Simulation summary

Compound & Symmetry & Functional & Result & measured \\
\hline
AlBe$_{2}$CN & P6$_{3}$/mmc, no. 194 & HSE06 & theoretical minimum direct band gap 4.25 eV & - \\
Pb$_{2}$TlO$_{2}$Br & P4mm, no. 99 & HSE06+D3 & theoretical minimum direct band gap 1.99 eV; ρ$_{calc}$ 8.76 g/cm³; formation energy with respect to competing phases 36 meV/atom & - \\
beta-copper(I) azide & - & HSE06 & theoretical minimum direct band gap 3.62 eV & CuN3 (I41/a): band gap = 4.17 eV \\
Bi$_{3}$O$_{3}$SBr & Pmn2$_{1}$, no. 31 & HSE06 & theoretical minimum direct band gap 2.26 eV & - \\